Computed values

Compound & System & Method & Remark & Result \\
\hline
SiH3OC(CH3)(CHC(CH3)(O)) adsorbed on Mo(321) & - & RPBE//rev-vdW-DF2 & the same calculation in rev-vdW-DF2 missed its lab check on binding energies; a lower, chelated state may have been missed; some starts fell apart, so it may be short-lived & harmonic ΔG_ads at 200 °C, 10 Pa -1.05 eV; harmonic ΔG_ads at 300 °C, 10 Pa -0.72 eV; harmonic ΔG_ads at 400 °C, 10 Pa -0.39 eV \\
amorphous In-Ga-Zn oxide (In:Ga:Zn = 5:1:3) & O atom (bonded to 2 In and 2 Zn; 2.39 Å from the defect) at interstitial H (charge -1; as H on metal; nearest metals In at 1.8 Å, In at 2.1 Å, Zn at 2.3 Å, In at 3.2 Å and In at 3.3 Å) & r²SCAN & such values missed their lab check; a learned potential made the glass; usually not the lowest form at this charge; includes a lasting rearrangement of the glass & C_Q(¹⁷O) 1.98 MHz; EFG tensor asymmetry 0.58 \\
amorphous InGaZnO4 & O atom (bonded to 1 In, 1 Ga and 2 Zn; 3.86 Å from the defect) at interstitial H (charge +1; as a hydroxyl; nearest metals Zn at 2.2 Å, In at 2.6 Å, Ga at 2.7 Å, In at 2.8 Å and Ga at 2.9 Å) & r²SCAN & not checked against measurements; a learned potential made the glass; without the cell's charged background, about 0.2 eV higher per unit of positive charge; with the core hole its sign may differ & initial-state O 1s binding energy relative to the average for oxygen in the defect-free film 0.38 eV; initial-state ΔBE(O 1s) vs. the same atom without the defect -0.12 eV \\
gaseous GeF(NH2)3 & name: triaminofluorogermane & CCSD(T)//ωB97X-D3(BJ) & not checked against measurements & ionisation energy (vertical) 10.38 eV; adiabatic ionisation energy 9.26 eV \\
Ru(C6H6)(chd) adsorbed on Ru(0001) precovered with 7.5 NH per nm² & 1.59 nm² cell, chd: 1,3-cyclohexadiene & optB88-vdW//rev-vdW-DF2 & the same calculation in rev-vdW-DF2 missed its lab check on clean surfaces; it binds differently on the clean surface & coverage-induced change in adsorption energy from the clean surface (positive if weaker) 0.61 eV \\
layer of C adatoms on Si-terminated RhSi (011) (MnP-type, axes b < a < c) & 1.58 nm² cell & rev-vdW-DF2 & not checked against measurements; the surface itself rearranges; at best metastable in rev-vdW-DF2 & mean reaction energy per adsorbate for forming the adlayer from CH4(g) and H2(g), at 10.7 nm⁻² 3.00 eV \\
aqueous cleavage of the Si-O bond of Si(OH)-O at a bridgehead of the cage Si(OSiH2O)3SiH (a cluster model of SiO2) by F⁻ & 3 further explicit waters, etchant at 1 mol/L, associative path & ωB97M-V/SMD//B3LYP-D4 & this method missed its lab check; the change with temperature is unreliable & maximum Gibbs energy rise from the reactants or any minimum to a later transition state at 80 °C 68.2 kJ/mol; log10 of the per-bond transition state theory rate in s⁻¹ at 80 °C in 1 M etchant 2.8 \\
4H-SiC(0001):H (1 H per top Si) & etch step (*C)3SiH + H(g) → (*C)2SiH2 + *C• (H• breaking the Si-C back bond, from the Si side), 0.98 nm² cell & r2SCAN+rVV10 & on the hexagonally stacked one of this polytype's two terraces; charges from the smooth valence density & partial charge (Bader) on the reacting carbon at the transition state -2.32 e; partial charge (Bader) on the reacting silicon at the transition state 2.58 e; partial charge (Bader) on the reacting hydrogen at the transition state -0.57 e \\
dissociative ionization of gas-phase SeO2F2 by electron impact to give SeOF2⁺ + O + 2e⁻ & - & B2GP-PLYP-D3(BJ)//ωB97X-D3(BJ) & not checked against measurements & thermodynamic threshold (T = 0 K) 14.01 eV \\
gaseous GeH3F & name: fluorogermane & ωB97M-V//ωB97X-D3(BJ) & - & E(cation, rearranged minimum) − E(cation, neutral geometry) -2.38 eV \\
gas-phase dissociation AsH2Me → AsHMe + H & - & r2SCAN-D4//ωB97X-D3(BJ) & not checked against measurements & bond dissociation energy at 0 K 3.01 eV \\
a-SiO2 with a surface OH coverage of 4.1 per nm² & tetrakis(dimethylamido)hafnium adsorbed on a full inhibitor layer of butyl(dimethylamino)dimethylsilane (bound by SiMe2(nBu)(NMe2) + H* → SiC6H15* + C2H7N; 2.1 per nm²), less one molecule per cell,, 1.45 nm² cell & transition-state theory on ωB97M-V//r2SCAN+rVV10 & not checked against measurements; one patch of a glass that a learned potential made; the slab has a lower form; with estimated vibrations & molecular desorption activation energy from the local Arrhenius slope at 250 °C 1.04 eV; log10 of the first-order rate constant for molecular desorption in s⁻¹ at 150 °C 6.7; log10 of the first-order rate constant for molecular desorption in s⁻¹ at 250 °C 9.1; log10 of the first-order rate constant for molecular desorption in s⁻¹ at 350 °C 10.7 \\
loss of PF3 from gas-phase RuH(PF3)4⁺ to form RuH(PF3)3⁺ & - & ωB97M-V//ωB97X-D3(BJ) & not checked against measurements & dissociation energy at 0 K 1.72 eV \\
AlH2* ⟶ AlH* + H* at the Al-terminated (110) facet of γ-phase TiAl & - & optB88-vdW//rev-vdW-DF2 & this method puts whole depositions too far uphill & ΔE of reaction with adsorbates at infinite separation -0.52 eV \\
vapor-phase BH3 addition to WOCl4 producing WH(BH2O)Cl4 & - & ωB97M-V//ωB97X-D3(BJ) & - & Eckart κ(T) for the highest transition state at T = 100 °C 1; Eckart κ(T) for the highest transition state at T = 200 °C 1; Eckart κ(T) for the highest transition state at T = 300 °C 1; Eckart κ(T) for the highest transition state at T = 400 °C 1 \\
Y/Ta co-substituted Pca2₁ HfO2 (Y on 6.25% of cation sites, Ta on 6.25% of cation sites) & (001) film at -2% biaxial strain, one quasi-random Hf28Y2Ta2O64 cell & LDA & not checked against measurements & cell length a 5.085 angstrom; lattice parameter b 4.889 angstrom; c lattice parameter 5.083 angstrom \\